Computed values

Calculations on a surface N atom (bonded to 2 H and Si, and to Mo of the adsorbate; donating an H bond to N; level with the adsorbate-free surface's top heavy atom) beside the adsorbed product of the step Mo(CO)6 → Mo(CO)5* + CO on NH₂- and NH-covered beta-phase Si₃N₄(0001) (6.0 and 6.0 per nm², respectively) (coverage = 0.67/nm2) with r²SCAN ΔSCF on r²SCAN+rVV10 geometries (remark: its lab check passed, but had no case like this; the product may have lower forms) yield a BE(N 1s) relative to E_vac of the surface prior to adsorption (single-line experimental calibration) of 402.36 eV, a nitrogen 1s core-electron binding energy shift (ΔCEBE) from the same level in the substrate of 1.94 eV, an initial-state contribution to the N 1s core-level shift relative to the substrate peak of 1.46 eV and a N 1s core-level shift from the substrate line (final-state part only) of 0.48 eV. Calculations on an N atom (in a molecule with no bond to the surface; bonded to 2 C and Si; one of 2 alike) of intact adsorbed SiH2(NEt2)2 on amorphous SiO₂ with 4.1 Si-CH₃ groups/nm² (coverage = 0.69/nm2) with PBEsol ΔSCF on r²SCAN+rVV10 geometries (remark: its lab check passed, but had no case like this; one small patch, and a learned potential made the glass) yield a BE(N 1s) relative to E_vac of the surface prior to adsorption (single-line experimental calibration) of 402.72 eV.